DD-PBE0 on HSE06 geometries predicts that the C–C complex (C_N–C_N) in BN (boron nitride) (F-43m) (charge -1, spin 1/2, about C2v symmetry, nucleus: B with 4 N at 1.56 to 1.57 Å, 3.97 Å from the atom with the most spin, mean of 2 alike) has an isotropic component of the boron-11 hyperfine interaction of 2.73 MHz, a ¹¹B anisotropic hyperfine constant b (A∥ = a + 2b) of 0.98 MHz, a boron-11 quadrupole coupling constant (QCC) of -0.09 MHz and a ∫(ρ↑ − ρ↓) dV over the atom's Voronoi cell of 0.006 electrons.
HSE06 ΔSCF on r2SCAN+rVV10 geometries predicts that a Si atom (in C4H13N2O3Si; bonded to H and 2 N, and to O of the surface) of the adsorbed product of the step O-SiH(NMe2)2* + O3 → O-SiH(NMe2)(NMeCH2-OOOH)* (earlier: SiH(NMe2)3 binds at O-H and loses NMe2 as HNMe2) on OH-terminated α-cristobalite SiO2(101) bearing 4.9 single Si–OH groups per square nanometer (surface coverage 0.61 nm⁻²) (remark: not checked against measurements; the product may have lower forms) has a Si 2p3/2 BE shift relative to Si bonded to H and 3 N in gaseous SiH(NMe2)3 of 1.29 eV.
optB88-vdW on rev-vdW-DF2 geometries predicts that an ordered monolayer of the phosphonic acid C11H25O3P (R-PO(OH)2 → RPO3H* + ½ H2, R = undecyl) on clean nickel (111) surface (4.81 molecules per square nanometre, with 1 in the computational cell) (remark: not checked against measurements) has a SAM formation energy per molecule vs the unfunctionalized surface and gas-phase precursor (negative if exothermic) of -2.83 eV.
HSE predicts that Ti on Zr's site next to a vacancy of O in monoclinic ZrO2 (P21/c) (charge 0, spin 1, on the O site with 3 Zr at a mean 2.09 Å, about C1 symmetry, nucleus: O with 4 Zr at 2.10 to 2.28 Å, 4.92 Å from the atom with the most spin) has a principal component of A(¹⁷O) with the smallest absolute value of -2.27 MHz, an oxygen-17 hyperfine interaction tensor eigenvalue with the middle absolute value of -2.40 MHz, a ¹⁷O principal hyperfine coupling constant (largest in magnitude) of -4.07 MHz and a core-polarization contribution to the ¹⁷O isotropic hyperfine coupling constant of 0.33 MHz.
DD-PBE0 on HSE06 geometries gives Fe on Ga's site next to interstitial Li in β-Ga2O3 (C2/m) (charge +1, spin 5/2, on the Ga site with 6 O at a mean 2.00 Å, about C1 symmetry, nucleus: O with 3 Ga at 1.86 to 2.11 Å and 1 Fe at 2.05 Å, 2.05 Å from the atom with the most spin) an isotropic hyperfine parameter a for ¹⁷O of -10.1 MHz, a ¹⁷O dipolar hyperfine coupling T (A∥ = a_iso + 2T) of -2.87 MHz, a ¹⁷O quadrupole coupling constant of -2.67 MHz and a ∫(ρ↑ − ρ↓) dV over the atom's Voronoi cell of 0.087 electrons.
HSE06 on r2SCAN geometries gives an O atom (bonded to 3 In and 1 Zn; 1.74 Å from the defect) at an O vacancy holding two H (charge +2; as one H on metal and a hydroxyl; the missing O was bonded to 2 In and 2 Zn; nearest metals In at 2.1 Å, In at 2.2 Å, Zn at 2.6 Å, Zn at 3.1 Å and Zn at 3.2 Å) in a-In–Ga–Zn–O with cation ratio In:Ga:Zn = 2:1:3 (remark: such values missed their lab check; a learned potential made the glass) a C_Q (e²qQ/h) of ¹⁷O of -1.37 MHz.
r²SCAN predicts that layered hexagonal (held flat) AlN with Be on 4.17% of the cation sites and Ti on 4.17% of the cation sites (stress-free, one quasi-random Al44Be2Ti2N48 cell) (remark: not checked against measurements) has an energy difference from the wurtzite phase, E − E_wurtzite of 202.8 meV per formula unit.
rev-vdW-DF2 gives the band of the C-H stretch of CH3 bonded to N (the 3rd highest in wavenumber of 3 such; one mode per cell) at the reacting site after the step N-H* + Hf(NMe2)4 → N-Hf(NMe2)3* + HNMe2 on amorphous Si3N4 with 4.3 NH2/nm² and 4.3 NH/nm² (lateral cell size 1.2 nm²) (remark: such values missed their lab check in r2SCAN+rVV10; one small patch, and a learned potential made the glass; the product may have lower forms) a harmonic normal-mode frequency of 2875 1/cm.
HISS predicts that a Ge dangling bond with three O back-bonds plus an added Br atom near the interface between GeO2 and Ge(001) (within non-crystalline GeO2, 3.6 Å from interface no. 2) (remark: one site in one model; the site was built around H, so may be tight; a lower structure may be missing; not checked against measurements) has a binding energy E_b with respect to a free Br atom (E_F at the Ge VBM, E_b > 0 if bound) of 2.66 eV and a Br binding energy with respect to the isolated atom, Fermi energy at the conduction-band edge of Ge (positive if binding is favourable) of 2.75 eV.
r²SCAN predicts that F hopping between interstitial positions in ZrC (zirconium(IV) carbide) (Fm-3m) (kick-out ground state F_C, highest-energy saddle point of three-dimensional diffusion, 1 C nearest neighbours) has a ħω of F (softer of two modes perpendicular to the path, fixed host) of 58 meV and a higher F vibrational frequency ħω normal to the jump path in a rigid host lattice of 78 meV.
r²SCAN predicts that near-interface Mg_In in an a-HfO2/a-In3GaZn2O8 stack (1.1 Å into the amorphous In3GaZn2O8 from interface 2, at a site bonded to 6 O, Fermi level at the VBM of amorphous In3GaZn2O8, against hcp Mg and tetragonal In) (remark: one site in one model; not converged with the cell's size; not checked against measurements) has a formation energy, charge state +1 of -1.11 eV and a formation energy, charge state 0 of -0.49 eV.
r2SCAN + T-matrix and Boltzmann transport predicts that N at the O position in ZnInGaO4 (IGZO) (R3m) (1×10²⁰ cm⁻³ neutral defects on Ga3Zn1-coordinated oxygen sites of the ordered structure, 1 unpaired spin each) (remark: this method missed its lab check; leaves out scattering by the defect's spin or reorientation; the real, disordered material conducts heat much less well) has a mode-averaged phonon-defect scattering rate at 2 THz with only the interatomic force constants (IFCs) perturbed of 0.81 ns⁻¹.
r²SCAN gives Mn solute at the Σ7(0001) twist GB in hcp Ru (substituted for Ru, areal solute concentration 0.75 atoms/nm²) a shortest manganese-ruthenium distance of 2.57 angstrom, a Bader partial charge on the Mn solute of 0.72 e, a change in grain boundary normal expansion with respect to the clean boundary of 0.00 angstrom and a μ(Mn solute) of 3.40 μ_B.
r2SCAN+rVV10 gives baddeleyite-type (P21/c) Hf0.5Zr0.5O2 with Sr substituting 3.12% of the cations, dopant-compensating vacancies on 1.56% of the O sites and additional uncompensated vacancies on 3.12% of the O sites (fully relaxed, single Zr16Hf15SrO61 SQS) (remark: not checked against measurements) a tr(ε^S)/3 (static, relative) of 19.0, a direction-averaged optical permittivity of 5.24, a lowest principal static dielectric constant at constant strain of 15.6, an intermediate principal static dielectric constant (strain-clamped) of 19.9 and a maximum principal static dielectric constant, strain-clamped of 21.5.
r²SCAN gives Cl on O's site in amorphous In-Ga-Zn oxide (In:Ga:Zn = 2:1:1) (mean over sites) (remark: a learned potential made the glass; not checked against measurements; the sites that gave a value needn't be typical) a Fermi level, counted upwards from the conduction band minimum, at which the ion takes two electrons and parts into a neutral O vacancy and a distant ion (charge +1) of 0.51 eV.
rev-vdW-DF2 predicts that Al(N(CH3)2)3 adsorbed on Al/Ni-terminated NiAl(110) precovered with 2.4 Me-amd per nm² (1.64 nm² cell, Me-amd: N,N'-dimethylacetamidinate) (remark: this method missed its lab check on clean surfaces) has an adsorption energy E_ads (negative = bound) of -1.41 eV and a shift in adsorption energy vs. the clean surface (positive if weaker) of 1.16 eV.
HISS gives O vacancy near the amorphous ZrO2/amorphous SiO2 interface (4.7 Å from interface 2 in a-ZrO2, coordinated by 2 Zr) (remark: one site in one model; a metastable level in HSE06; the glass itself may hold the carrier; includes a wider rearrangement of the stack; not converged with the cell's size; an unsure charge correction; a lower structure may be missing; the same calculation in HSE06 missed its lab check) a +2/+1 CTL referenced to the VBM of amorphous ZrO2 of 5.10 eV.
r²SCAN gives an In atom (bonded to 5 O; 3.46 Å from the defect) at interstitial H (charge -1; as H on metal; nearest metals In at 1.8 Å, In at 1.9 Å, In at 3.1 Å, In at 3.3 Å and Ga at 3.4 Å) in amorphous In-Ga-Zn oxide (In:Ga:Zn = 3:1:1) (remark: not checked against measurements; a learned potential made the glass; usually not the lowest form at this charge; without the cell's charged background, about 0.2 eV higher per unit of positive charge; with the core hole its sign may differ) an initial-state chemical shift of the In 1s binding energy from its mean in the defect-free film of 0.04 eV and an In 1s binding energy shift in the initial-state approximation, relative to the same atom without the defect of -0.14 eV.
HSE gives the Al–N complex (Al_Y–N_O) in cubic yttrium sesquioxide (charge 0, spin 1/2, on the Y site with 6 O at a mean 2.28 Å, about C1 symmetry, nucleus: Y with 5 O at 2.17 to 2.36 Å and 1 N at 2.56 Å, 2.56 Å from the atom with the most spin) (remark: the isotropic part lacks core polarization) a ⁸⁹Y principal hyperfine coupling constant (smallest in magnitude) of -8.80 MHz, a ⁸⁹Y HFC principal value (middle in magnitude) of -8.85 MHz and a ⁸⁹Y HFC principal value (largest in magnitude) of -20.0 MHz.
ωB97X-D3(BJ) predicts that the gas-phase ligand exchange PtH(CH3)(cod) + SiH4 ⟶ PtH2(cod) + SiH3CH3 (cod: 1,5-cyclooctadiene) has a new Pt–H bond length in the first product of 1.59 angstrom, a Mayer bond order of the first product's new platinum–hydrogen bond of 0.91, a Pt Hirshfeld charge (first product) of 0.17 e, a d(Si–C) of the new bond in the second product of 1.87 angstrom, a Mayer bond order of the new Si-C bond in the second product of 1.10 and a Hirshfeld charge of the silicon atom in the second product of 0.31 e.
r2SCAN molecular dynamics gives the recoil ejection of HfCl from the surface of hydroxylated monoclinic HfO2(001), with 7.6 bridging OH per nm², then modified (OH replaced by Cl: 1.9 per nm²) (HfCl launched outward along the surface normal with 20.37 eV, all its atoms at one velocity, 5 Hf-O surface bonds, Hf 2.25 Å below the highest atom, 1.06 nm² cell at 0 K, single run, the outgoing fragment being the kicked atoms with any ligands still hanging on, minus any that broke away) (remark: may be off, as the trajectory didn't conserve energy well) a kinetic energy of the departing fragment along the surface normal at t = 119.05 fs of 4.32 eV, a kinetic energy of the departing fragment along the surface normal at t = 146.44 fs of 2.93 eV, a kinetic energy of the departing fragment along the surface normal at t = 177.94 fs of 2.79 eV, a kinetic energy of the departing fragment along the surface normal at t = 209.44 fs of 3.14 eV, a kinetic energy of the departing fragment along the surface normal at t = 237.94 fs of 3.24 eV and a kinetic energy of the departing fragment along the surface normal at t = 267.94 fs of 2.88 eV.
r²SCAN predicts that an In atom (bonded to 4 O; 3.79 Å from the defect) at interstitial H (charge -1; as H on metal; nearest metals Zn at 1.6 Å, In at 2.1 Å, In at 2.6 Å, In at 3.0 Å and In at 3.4 Å) in a-In–Ga–Zn–O with cation ratio In:Ga:Zn = 2:1:2 (remark: not checked against measurements; a learned potential made the glass; usually not the lowest form at this charge; without the cell's charged background, about 0.2 eV higher per unit of positive charge; with the core hole its sign may differ) has an initial-state chemical shift of the In 1s binding energy from its mean in the defect-free film of -0.03 eV and an In 1s binding energy shift in the initial-state approximation, relative to the same atom without the defect of -0.04 eV.
r²SCAN predicts that Ta at the Ge position in rutile germanium(IV) oxide (overall spin moment 0 μB when the defect charge is +1, 1 μB when it is 0) (remark: one charge would lose its carrier to a band; from an extrapolated curve; such values missed their lab check) has a lattice relaxation energy in charge state 0, starting from the relaxed structure of charge state +1 of 0.63 eV and a Huang–Rhys factor S for relaxation in charge state 0 from the geometry of charge state +1 of 8.9.
r2SCAN+rVV10//rev-vdW-DF2 predicts that Al(C2H5)3* → Al(C2H5)2* + C2H5* on RuAl(100) with Al termination and a CO precoverage of 7.4 per nm² (simulation cell of 1.07 nm² in the surface plane) (remark: the same calculation in rev-vdW-DF2 missed its lab check on clean surfaces' barriers; the layer rearranges into a lower form than its reference; the barrier may be too high, as the path starts above the reactants' lowest state; the surface itself rearranges; the layer rearranges into a higher form than its reference, and a lower one may exist; an earlier saddle may be higher) has an energy barrier for the surface reaction from the adsorbed initial state of 0.59 eV.
HSE06//r2SCAN+rVV10 predicts that the reaction H(surface) + 1/2 Br2(g) → Br(surface) + 1/2 H2(g) on Ge(111), with one H on each top Ge atom, after replacing 0.8 H per nm² by Br (1.25 nm² cell) (remark: r2SCAN+rVV10 missed its lab check on metals) has a mean energy change of the reaction on going from zero to this coverage of -1.26 eV.
rev-vdW-DF2 predicts that CHCHCCH(a) → CHCCHC(a) + H(a) on the Rh(100) facet (remark: this method missed its lab check) has an energy barrier for the surface reaction from the adsorbed initial state of 0.70 eV.
r²SCAN predicts that Sc/Mo co-substituted Pca2₁ HfO2 (Sc on 12.5% of cation sites, Mo on 6.25% of cation sites) (fully relaxed (zero stress), one Hf26Sc4Mo2O64 SQS realization, single ferroelectric domain, Voigt axes 1 ∥ long lattice vector and 3 ∥ P counted from fluorite) (remark: not checked against measurements) has an elastic constant C44 of 87 GPa, an elastic constant C55 of 72 GPa and an elastic constant C66 of 115 GPa.
r²SCAN predicts that an O atom (bonded to 3 In; 3.92 Å from the defect) at an O vacancy (charge 0; the missing O was bonded to 4 In; nearest metals In at 2.0 Å, In at 2.2 Å, In at 2.5 Å, In at 2.5 Å and In at 3.4 Å) in In2O3 (amorphous) (remark: not checked against measurements; a learned potential made the glass; it may ionize in a larger cell; with the core hole its sign may differ) has an initial-state chemical shift of the O 1s binding energy from its mean in the defect-free film of -0.19 eV and an O 1s binding energy shift in the initial-state approximation, relative to the same atom without the defect of 0.02 eV.
LDA predicts that layered hexagonal GaN doped with 16.7 cat% In, held flat (on a wurtzite-phase (0001) template at 0% epitaxial strain, single quasirandom Ga40In8N48 supercell) (remark: not checked against measurements) has an energy above the wurtzite film of 554.5 meV per formula unit.
TASK on r2SCAN+rVV10 geometries predicts that a zero-bias MIM junction of FE Hf0.5Zr0.5O2(001) (Pca2_1) with W(110) on both sides (8 cation planes thick, ordered alloy, bcc W strained to fit the film, abrupt single-domain model, polarization counted from cubic fluorite, with Hf in place of all the outermost cations at its top interface, at the bottom electrode) (remark: the same calculation in r2SCAN+rVV10 missed its lab check; includes any change in the interface's bonding) has an n-type SBH difference between polarization states (away from minus toward the electrode) of -0.56 eV.
HSE06 ΔSCF on r2SCAN geometries gives the metal atom (of those within 4 Å) whose 1s level changes most at interstitial H (charge +1) in a-In–Ga–Zn–O with cation ratio In:Ga:Zn = 1:2:1 (remark: not checked against measurements; a learned potential made the glass; without the cell's charged background, about 0.2 eV higher per unit of positive charge; some sites include a lasting rearrangement of the glass) a Zn 2p core-level shift (CLS) from the mean Zn 2p BE of the defect-free film, maximum across the 13 sites that are Zn of 0.97 eV.
GGA-PBEsol gives a 5-atom Fe cluster adsorbed on Si(111) whose top Si atoms each carry one CH3 (lowest total energy among the structures sampled, no cluster-surface reaction) (remark: the same calculation in r2SCAN+rVV10 missed its lab check; may include a change of the surface itself; an atom lies within the surface; the lowest form lies wholly beneath the top layer; a cluster reacted with the surface in this method; the flat form isn't level) a −E_form per atom of the adsorbed cluster, relative to isolated adatoms (positive = stable) of 0.66 eV, a detachment energy of one atom to an isolated adatom of 1.21 eV, an energy per atom relative to the bulk metal of 0.66 eV, a cohesive energy per atom of the adsorbed cluster, including its bonding to the surface, vs. free atoms (positive = bound) of 5.00 eV and a reaction energy for dissociation into adsorbed fragments of 3 and 2 atoms of 2.12 eV.